Crystal	Symmetry	System	Method	Remark	Result
Cu	Fm-3m	Co on Cu's site at the coherent twin boundary on (111)	RPBE on r2SCAN geometries	not checked against measurements	E_seg at the site nearest the fault plane, negative for binding 0.049 eV; minimum segregation energy among sites near the fault, negative if attractive -0.002 eV
molybdenum	Im3̄m	rhenium on the molybdenum sublattice at the γus configuration for (112) slip by 1/2[111̄]	PBEsol on r2SCAN geometries	not checked against measurements	E_seg at the site nearest the fault plane, negative for binding -0.189 eV
tungsten	Im3̄m	V_W at the maximum of the generalized stacking fault energy curve for 1/2[111̄] slip on (112)	r²SCAN	not checked against measurements; may be too low, as whole planes slid	E_seg at the site nearest the fault plane, negative for binding -2.039 eV
niobium	Im3̄m	selenium on the niobium sublattice at the γus configuration for (110) slip by 1/2[11̄1]	RPBE on r2SCAN geometries	not checked against measurements	E_seg at the site nearest the fault plane, negative for binding -0.407 eV